Calculated properties

1. RuRh4Pt5 (P4/mmm): r2SCAN states at the Fermi level per eV per atom of its element (Ru 4d) 1.52, states at the Fermi level per eV per atom of its element (Rh 4d) 1.76, states at the Fermi level per eV per atom of its element (Pt 5d) 1.18
2. ytterbium iridium germanide YbIrGe (No. 62): r2SCAN states at the Fermi level per eV per atom of its element (Yb 5d) 0.33, states at the Fermi level per eV per atom of its element (Yb 4f) 3.60, states at the Fermi level per eV per atom of its element (Ir 5d) 0.39, states at the Fermi level per eV per atom of its element (Ge 4s) 0.023, states at the Fermi level per eV per atom of its element (Ge 4p) 0.30
3. intermetallic Pt3Bi4 (No. 12): r2SCAN+rVV10 states at the Fermi level per eV per atom of its element (Pt 5d) 0.30, states at the Fermi level per eV per atom of its element (Bi 6s) 0.050, states at the Fermi level per eV per atom of its element (Bi 6p) 0.46
4. LiCeSbO (P4/nmm): r2SCAN states at the Fermi level per eV per atom of its element (Ce 5d) 0.096, states at the Fermi level per eV per atom of its element (Ce 4f) 1.52, states at the Fermi level per eV per atom of its element (Sb 5s) 0.019, states at the Fermi level per eV per atom of its element (Sb 5p) 0.59, states at the Fermi level per eV per atom of its element (O 2p) 0.046